Compound & Symmetry & Method & Other spins edge below the valence band top [eV] & Other spins edge above the conduction band bottom [eV] \\
\hline
Ba$_{2}$Eu(AsO$_{4}$)$_{2}$ & R-3m, no. 166 & DFT (r2SCAN) & 4.71 & 0.12 \\
GaAlCrF$_{6}$ & C2, no. 5 & r²SCAN+U & 1.86 & 0.71 \\
La3BeVS7 & P63 & DFT (r2SCAN) & 0.30 & 0.51 \\
NH$_{4}$Eu(SO$_{4}$)$_{2}$ & P2$_{1}$/c, no. 14 & r²SCAN+rVV10 & 0.08 & 3.93 \\
NaCaVCl6 & P-31c & r²SCAN+U+rVV10 & 0.79 & 1.24 \\
Na$_{4}$Al$_{3}$Cr(P$_{2}$O$_{7}$)$_{4}$ & P1, no. 1 & r²SCAN+U & 0.60 & 0.82 \\
CuNi2IrO6 & P1 & r²SCAN+U & 0.06 & 1.00 \\
PbTa3(PO4)6 & R3 & DFT (r2SCAN) & 1.86 & 1.95 \\
Ag$_{2}$PuI$_{6}$ & R3, no. 146 & r²SCAN+rVV10 & 0.10 & 1.67 \\
CH3CeO7S & P41 & r²SCAN+U & 2.12 & 0.74 \\
NaBaPdF$_{6}$ & C2, no. 5 & DFT (r2SCAN) & 1.08 & 0.47 \\
Ca$_{2}$Co$_{2}$B$_{2}$P$_{4}$O$_{16}$(OH)$_{2}$·4H$_{2}$O & P-1, no. 2 & r²SCAN+U & 0.28 & 1.38 \\